DFT results

According to HSE, Be on Ga's site next to a vacancy of As in zinc-blende GaAs in F-43m (net spin 0 μB at charge 0 and 1 μB at charge -1, in a metastable form at charge 0) (remark: one charge is never the lowest (negative U); one vibration describes it poorly; such values missed their lab check) has a Huang–Rhys factor on the q = 0 potential energy surface, starting from the q = -1 structure of 33, a ħΩ (charge 0, 0/-1 configuration coordinate) of 11 meV, a Huang–Rhys factor on the q = -1 potential energy surface, starting from the q = 0 structure of 39, a ħΩ (charge -1, 0/-1 configuration coordinate) of 12 meV and a photoluminescence linewidth at 0 K for recombination of a valence-band hole with the defect in charge state -1 of 0.13 eV.